Calculated properties

Formula & Method & Remark & Dielectric constant κ (static) \\
\hline
amorphous Al71Si22Hf7 oxynitride with 23% N & DFT (r2SCAN) & a learned potential made the glass & 9.41 \\
amorphous Al2O3-TiO2-B2O3-SiO2 (molar ratio 29.5:30.2:14.4:25.9) & DFT (r2SCAN) & a learned potential made the glass & 7.62 \\
amorphous HfO2-Y2O3 (molar ratio 82.4:17.6) & DFT (r2SCAN) & a learned potential made the glass & 19.1 \\
amorphous Si0.75Mg0.25O1.13N0.42 & DFT (r2SCAN) & a learned potential made the glass & 6.85 \\
amorphous Al0.37Si0.34B0.29O1.13N0.36 & DFT (r2SCAN) & a learned potential made the glass & 6.10 \\
amorphous HfO2-Lu2O3-La2O3 (molar ratio 66.7:18.7:14.7) & DFT (r2SCAN) & a learned potential made the glass & 18.9 \\
amorphous Si0.48Al0.37Zr0.15O1.58N0.16 & DFT (r2SCAN) & a learned potential made the glass & 8.19 \\
amorphous ZrO2-Sc2O3 (molar ratio 93.6:6.4) & DFT (r2SCAN) & a learned potential made the glass & 22.6 \\
amorphous Ge49Se28S23 & DFT (r2SCAN) & a learned potential made the glass & 17.2 \\
amorphous Nb2O5-TiO2 (molar ratio 46:54) & DFT (r2SCAN) & a learned potential made the glass & 26.3 \\
amorphous Se78Ge22 & DFT (r2SCAN) & a learned potential made the glass & 7.60 \\
amorphous SiO2-MgO-B2O3 (molar ratio 67.4:25.7:7) & DFT (r2SCAN) & a learned potential made the glass & 4.73 \\
amorphous Ge38Se31Ga26As5 & DFT (r2SCAN) & a learned potential made the glass & 19.1 \\
amorphous Al65Si35 oxide & DFT (r2SCAN) & a learned potential made the glass & 6.87 \\
amorphous Ge38Te35Se27 & DFT (r2SCAN) & a learned potential made the glass & 18.3 \\
amorphous TiO2-Al2O3 (molar ratio 82.4:17.6) & DFT (r2SCAN) & a learned potential made the glass & 20.5 \\
amorphous Se34Te34Ge32 & DFT (r2SCAN) & a learned potential made the glass & 15.8 \\
amorphous Si66Al34 oxynitride with 11% N & DFT (r2SCAN) & a learned potential made the glass & 5.48 \\
amorphous In2O3-doped SnO2 (12.4 mol% In2O3) & DFT (r2SCAN) & a learned potential made the glass & 15.2 \\
amorphous Ti51La27Nb22 oxide & DFT (r2SCAN) & a learned potential made the glass & 25.9 \\
amorphous ZrO0.82N0.79 & DFT (r2SCAN) & a learned potential made the glass & 28.2 \\
amorphous SiO2-HfO2-La2O3 (molar ratio 52.6:42.1:5.3) & DFT (r2SCAN) & a learned potential made the glass & 10.2 \\
amorphous Se59Sb28Ga13 & DFT (r2SCAN) & a learned potential made the glass & 24.3 \\
amorphous Si0.7Al0.3O1.11N0.5 & DFT (r2SCAN) & a learned potential made the glass & 6.73 \\